First-principles data

compound, space group, system, functional, remark, result
Ti6CO2, Pnnm, "neutral C interstitial, 36-atom cell, from the pure elements", PBEsol, doubtful: a label or description may not fit the structure that was computed, energy of formation -1.46 eV
Ni₃GaTe₂, No. 194, "2D sheet, 2-layer", r²SCAN+rVV10, -, electronic density of states near the Fermi level (within about 0.2 eV) 0.586 states/eV per atom
BaSr2Cu, R-3m, -, r²SCAN+SOC, -, electronic density of states near the Fermi level (within about 0.2 eV) 1.054 states/eV per atom; average band velocity magnitude at E_F 2.590 10⁵ m/s
SrPo, Fm-3m, "(001) surface, 6.8 Å film", HISS+SOC, -, "calculated direct gap E_g,dir 2.143 eV"
TaVO₅, No. 85, "(100) facet, 13.6 Å thick film", r2SCAN, -, electron affinity 5.63 eV
Ca₈PtIn₂, No. 12, "(001) facet, 20.2 Å thick film", AM05, -, electronic density of states near the Fermi level (within about 0.2 eV) 0.896 states/eV per atom
In₃NP₂, No. 36, "(110) facet, 7.7 Å thick film", vdW-DF-C09, -, ionization potential (IP) 5.33 eV
La3GeS2, P-3m1, -, HSE06, -, electronic density of states near the Fermi level (within about 0.4 eV) 0.318 states/eV per atom
CsRb3Ge2Cl6Br2, Amm2, -, r2SCAN, doubtful, directionally averaged hole effective mass (harmonic mean) 0.218 m0
Be₂Zn₅S₄Se₃, No. 160, "Sb substituting for Se (Sb_Se) (site 1 of 3), substitution level 1/9", HSE06, -, substitution energy 3.22 eV
Na₄SnSe₄, No. 114, "(001) facet, 14.5 Å thick film", rVV10, -, electron affinity 4.23 eV
LiSnS₂, No. 166, "(101̄0) facet, 8.7 Å thick film", HSE06, -, calculated band gap 1.15 eV
MgSb4Te7, P-3m1, "neutral Mg vacancy, 48-atom cell", HSE06+D3(BJ), -, calculated width of the largest electronic gap close to E_F 0.377 eV; calculated E_LUMO − E_HOMO 0.000 eV
Nb4Pt5Ge5, C2, "neutral Pt vacancy (7-fold site), 28-atom cell, from the pure elements", optB88-vdW, -, energy of formation 2.50 eV
YSc₂N₃, No. 63, "(100) facet, 5.7 Å thick film", PBEsol, -, ionization potential (IP) 3.61 eV
RhNiSi₂Ge₂, No. 8, -, PBEsol, -, calculated band gap 0.00 eV